Simulation summary

compound; space group; system; theory; result
tetragonal Nb₄HfN₅; I4/mmm, No. 139; +1.5% uniaxial strain along [001], other dimensions held; MACE-MPA-0 (machine-learned potential); "E(ε) − E(0) 3.345 meV per atom; axial stress under uniaxial loading (tensile positive) 6.213 GPa"
CaF2-type NiSi₂; -; +1% biaxial strain in the (111) plane; DFT (PBE); softest optical mode frequency at q = 0 (negative if unstable) 285.4 cm⁻¹